the first transition state in the aqueous cleavage of the Si-O bond of Si(OH)3-OAs(OH)2 (a cluster model of arsenic-doped oxide) by H2F3⁻ (3 further explicit waters, etchant at 1 mol/L, associative path; at this point: Si-F forms and H transfer) was studied in ωB97M-V/SMD//B3LYP-D4, where its Si-O Wiberg bond order (bond to the leaving group) equals 0.68, its intrinsic atomic orbital charge on the central Si equals 1.90 e, its intrinsic atomic orbital charge on the leaving O equals -0.97 e and its Si-F Wiberg bond order (forming bond) equals 0.19. Within ωB97M-V/SMD//B3LYP-D4, the intermediate in the aqueous cleavage of the Si-O bond of Si(CH3)(OH)2-OSi(OH)3 (a cluster model of a low-k organosilicate) by H2PO4⁻ (3 further explicit waters, etchant at 1 mol/L, associative path; at this point: adduct) is found to have a Si-O Wiberg bond order (bond to the leaving group) of 0.65, an intrinsic atomic orbital charge on the central Si of 1.78 e and an intrinsic atomic orbital charge on the leaving O of -1.02 e. Within ωB97M-V/SMD//B3LYP-D4, the second transition state in the aqueous cleavage of the Si-O bond of SiF-O at a bridgehead of the cage Si(OSiH2O)3SiH (a cluster model of SiO2) by HF with H3O⁺ (3 further explicit waters, etchant at 1 mol/L, its parts already together, associative path; at this point: H transfer) is found to have a Si-O Wiberg bond order (bond to the leaving group) of 0.44, an intrinsic atomic orbital charge on the central Si of 1.96 e and an intrinsic atomic orbital charge on the leaving O of -0.91 e.